Calculated properties

thermal ALD of CoSi on Co/Si-terminated CoSi(100) from Co(iPr-amd)2, then SiHCl3, then H2, doses: 10 Pa for 2 s then 100 Pa for 10 s then 100 Pa for 10 s, with 5 s purges, iPr-amd: N,N'-diisopropylacetamidinate; a mean-field microkinetic model on RPBE//rev-vdW-DF2 (worse than guessing on published processes) (remark: this model missed its lab check; growth from the precursor alone may be false; the precursor already loosens a ligand as it lands; the model has no sink for the precursor's carbon, so any that stays limits growth; some by-products' volatility is assumed; the precursor may be bound too weakly, as this method favours another spin; etching; that may be false, as this functional puts deposition too far uphill; etching may be this functional's error); net Co deposition per ALD cycle at 400 °C -2.3 atoms/nm²; net Si deposition per ALD cycle at 400 °C -2.3 atoms/nm²